Mg2SiO4 in P-3m1, Pd substituting for Mg (site 1 of 2), 1 in 8 by DFT (PBEsol) → substitution energy 6.31 eV
Zn$_{2}$PAt(110) surface in I-42d, 6.3 Å film by hybrid DFT (HSE06) → calculated band gap 2.95 eV
A15 V3Pt in Pm-3n, Co substituting for V, 1 in 24 by HSEsol → density of states within about 0.4 eV of the Fermi level 0.755 states/eV per atom
Mg2NiO3 in P-3m1, (11-20) surface, 6.0 Å film by DFT (r2SCAN) → ionization potential 4.29 eV
V$_{4}$N$_{3}$(100) surface in I4/mmm, 4.0 Å film by hybrid DFT (HSE06) → work function 3.37 eV
FeCoNi$_{2}$(10-10) surface in P-3m1, 4.3 Å film by SevenNet-0 (machine-learned potential) → surface energy 1.96 J/m²
CaMg$_{2}$Au$_{2}$ in P4/mmm, neutral $\mathrm{Ca_{Au}}$ defect, 30-atom cell, from the pure elements by hybrid DFT (HSE06) (remark: doubtful: it includes the strain energy of another functional's geometry) → formation energy 2.08 eV
Ag$_{2}$ZnI$_{4}$ in Pmn2$_{1}$, $\mathrm{Li_{Zn}}$ defect, 1 in 4 by r2SCAN+rVV10 → substitution energy -0.25 eV